Computed values

Q: What does DFT (PBEsol) give for ZrCaK2S4 (P2/m, No. 10)?
A: The volume is 24.0 Å³ per atom.

Task: estimate the DFT (PBEsol) result for Cr5Ti (C2/m, No. 12) ((010) biaxial strain, ε = -1.6%).
Answer: lowest optical phonon at the zone centre (negative if imaginary) 227.6 cm⁻¹

Task: estimate the r2SCAN+D3(BJ) result for Cs2N3I (P4/mbm, No. 127).
Answer: volume 29.8 Å³ per atom

Task: estimate the DFT (PBEsol) result for Co2LiSi (Fm-3m, No. 225).
Answer: lowest optical phonon at the zone centre (negative if imaginary) 259.4 cm⁻¹

Q: What does r2SCAN meta-GGA give for Ca4Na4As3P (P-43m, No. 215)?
A: The highest zone-centre vibration of the computed cell is 249.9 cm⁻¹ and the energy of mixing from NaCaP and NaCaAs in the F-43m structure is 1.370 meV/atom.

Q: What does r2SCAN meta-GGA give for WCoP2 (P63/mmc, No. 194)?
A: The volume is 13.1 Å³ per atom.

Task: estimate the SCAN result for CaMgO2 (Pmmn, No. 59).
Answer: calculated smallest direct gap 5.011 eV

Q: What does N12 give for Zn7Se2Te5 (R3m, No. 160)?
A: The electron effective mass is 0.10 electron masses.

Task: estimate the r2SCAN+D4 result for In7P5Sb2 (R3m, No. 160).
Answer: volume 28.0 Å³ per atom

Q: What does HSE06 hybrid DFT give for CuSrLiF6 (P312, No. 149)?
A: The volume is 13.3 Å³ per atom.

Q: What does DFT (PBEsol) give for La3ScO (Pm-3m)?
A: The Poisson's ratio (Hill average) is 0.267, the longitudinal speed of sound in a polycrystal is 4.181 km/s, the transverse speed of sound in a polycrystal is 2.356 km/s and the elastic Debye temperature is 264.6 K.

Q: What does HISS give for Mn2SrSb2 (P-3m1, No. 164) (remark: not the ground state; doubtful: it relaxed to a cell whose proportions differ from the given one's by over 8%)?
A: The calculated band gap is 0.41 eV.

Q: What does DFT (PBEsol) give for AgAlMo5Ti (Pmm2, No. 25)?
A: The lowest optical phonon at the zone centre (negative if imaginary) is 114.3 cm⁻¹, the electron-phonon coupling constant λ is 0.776 and the electrons' mean free path at 300 K is 1.703 nm.

Q: What does DFT (PBEsol) give for Ca2SiF8 (C2/m, No. 12)?
A: The bulk modulus is 72 GPa.

Task: estimate the PET-MAD-S 1.6 (machine-learned potential) result for In2PSb (C2/m, No. 12).
Answer: highest zone-centre vibration of the computed cell 224.8 cm⁻¹

Q: What does r2SCAN+D3(BJ) give for C5P4 (R3c, No. 161)?
A: The electron effective mass is 2.38 electron masses.